Calculated properties

Crystal & Space group & Case & Theory & Remark & Result \\
\hline
Cs2Cd2SPo2 & C2/m & - & hybrid DFT (HSE06) & - & shortest interatomic distance d_min 2.504 Å \\
MoIr & - & slab cut parallel to the (110) plane, approx. thickness: 10 Å, orientation: {100} (parent cubic basis) & HSEsol & - & electronic density of states near the Fermi level (within about 0.2 eV) 0.652 states/eV per atom \\
V4W & #166 & (11-20) facet, 8.5 Å thin film & DFT (r2SCAN) & - & work function Φ 4.85 eV \\
Ag3PO4 (silver(I) phosphate) & #2 & cobalt on the silver site (Co_{Ag}) (4-fold site), on 1 of 12 sublattice sites & r²SCAN+rVV10 & doubtful: the moment doesn't fit the electron count, so bands are partly filled on this k-mesh & calculated largest gap near EF 0.411 eV; calculated energy of the lowest unoccupied state relative to the highest occupied state 0.000 eV \\
Sc2Pd2Ga & Immm & (100) surface, 8.5 Å film & hybrid DFT (HSE06) & doubtful: it includes the strain energy of another functional's geometry & surface energy 1.55 J/m² \\
stannite Ag2CdGeSe4 & - & - & r²SCAN+D3(BJ) & - & orientationally averaged effective hole mass (harmonic average) 0.150 m₀ \\
La2Y2LuP5 & #12 & - & DFT (r2SCAN) & - & volume 24.6 Å³ per atom \\
CdCoOS & #129 & - & DFT-PBEsol & - & lattice parameter along the a axis 3.728 Å; c-axis lattice parameter 8.380 Å; calculated density 6.257 g cm⁻³; mean nearest-neighbour distance 2.183 Å; shortest interatomic distance d_min 1.915 Å \\